First-principles data

crystal, symmetry, system, method, remark, result
cristobalite-like GeSe2, I-42d, nickel atom occupying a germanium lattice site, HSE06, this method missed its lab check on levels, zero phonon line (electron capture at charge -1) 1.25 eV; relaxation energy (electron capture at charge -1) 0.33 eV; mean phonon energy (electron capture at charge -1) 23 meV; lower bound on the Huang Rhys factor (electron capture at charge -1) 14.1; classical barrier to nonradiative capture (electron capture at charge -1) 0.65 eV; emission peak if radiative (electron capture at charge -1) 0.92 eV
decomposition of SiH4* to SiH3* + H* over silicon-terminated TaSi2(10-12) with preadsorbed tantalum (17.7 atoms/nm²), -, 1.53 nm² cell, RPBE//rev-vdW-DF2, an adsorbed state may be short-lived; it may split as it lands; the layer has a lower arrangement that the search missed, activation barrier from the adsorbed reactant 0.13 eV
reactant complex (RC) for the ligand-exchange reaction Hf(C2H5)2F2 + Zn(C2H5)2 → Hf(C2H5)3F + Zn(C2H5)F in the gas phase, -, singlet, ωB97X-D3(BJ), -, entropy at 298 K and 1 bar relative to the separated reactants -208.3 J/(mol K); total Hirshfeld charge on the first reactant's atoms -0.17 e
the reaction RhCl(CO)2* → RhCl(CO)* + CO* on Si-terminated MnP-type RhSi(011) (axes b < a < c) precovered with 7.6 I per nm², -, 1.58 nm² cell, r²SCAN+rVV10//rev-vdW-DF2, "the same calculation in rev-vdW-DF2 missed its lab check on clean surfaces' barriers; the layer rearranges into a higher form than its reference, and a lower one may exist", activation barrier from the adsorbed reactant 1.44 eV; energy of the transition state relative to the gas-phase reactant 0.02 eV
gallium phosphide (GaP), -, "rhodium atom occupying a gallium lattice site, in its lowest form at each charge", r²SCAN, not checked against measurements, "lowest principal value of the elastic dipole (positive if it expands the crystal) (charge +1, Fermi level at the valence band top) -4.1 eV; middle principal value of the elastic dipole (positive if it expands the crystal) (charge +1, Fermi level at the valence band top) -3.6 eV; highest principal value of the elastic dipole (positive if it expands the crystal) (charge +1, Fermi level at the valence band top) 2.7 eV"
"In-Ga-Zn oxide (amorphous, 1:1:2 metal atomic ratio)", -, "Zn atom (bonded to 5 O; to 4 O without the defect; 2.62 Å from the defect) at interstitial H (charge -1; as a hydroxyl; nearest metals Zn at 2.5 Å, Zn at 2.6 Å, Zn at 2.6 Å, Zn at 2.6 Å and In at 2.7 Å)", LAK on r²SCAN geometries, "such values missed their lab check; a learned potential made the glass; it may ionize in a larger cell; metals trap two of the electrons, and in HSE06 such forms are almost never as stable as charge +1; includes a lasting rearrangement of the glass", quadrupole coupling C_Q of ⁶⁷Zn 16.5 MHz
gaseous Zn(dmae)2, -, name: bis(2-dimethylaminoethoxo)zinc, binary-encounter-Bethe (BEB) theory on G0W0 levels//ωB97X-D3(BJ), not checked against measurements, electron energy at the peak of the ionization cross section 84 eV
second transition state in the aqueous cleavage of the Si-O bond of Si(CH2CH2CF3)(CH3)2-OSiH3 (a cluster model of a silylated oxide or low-k film) by HF, -, "3 further explicit waters, etchant at 1 mol/L, associative path; at this point: Si-O breaks and 2 H transfers", B3LYP-D4/C-PCM, -, Si-O distance (bond to the leaving group) 1.874 Å; magnitude of the imaginary frequency 499 cm-1